With PBEsol ΔSCF on HSE06 geometries, we obtain for a Si atom (bonded to 2 O at 1.63 to 1.69 Å and 1 C at 2.15 Å; 2.6 Å from the defect's centre; 1.5 Å into the amorphous SiO2 from the interface) at interstitial C (charge 0; 0.9 Å into the 4H-SiC from the interface) in a stack of SiO2 on 4H-SiC(1-100) (remark: atoms' shifts narrowly missed their lab check; one small model of the interface; includes a wider rearrangement of the stack; atoms move off their sites; the frozen core made Si's shifts 12% too large in test molecules; includes this model's interface dipole) a ΔE_B(Si 2p) relative to the mean E_B inside the 4H-SiC without the defect of -0.01 eV, a Si 2p binding energy shift due to initial-state effects, relative to the line averaged over the 4H-SiC interior before the defect is introduced of -0.29 eV and a final-state contribution to the Si 2p core-level shift relative to the mean line inside defect-free 4H-SiC of 0.28 eV. With r²SCAN ΔSCF on HSE06 geometries, we obtain for a Si atom (bonded to 1 H at 1.48 Å and 3 Si at 2.32 to 2.33 Å; bonded to the added H; 2.1 Å into the Si from the interface) at a Si vacancy with added 2 H (charge -1; spin moment 1 μB; 3.4 Å into the Si from the interface) in a stack of (001)Si/SiO2 structure (model no. 3) (remark: atoms' shifts narrowly missed their lab check; one small model of the interface; the mean of any spin-split line; the frozen core made Si's shifts 12% too large in test molecules) a ΔE_B(Si 2p) relative to the same atom in the defect-free system of -0.38 eV.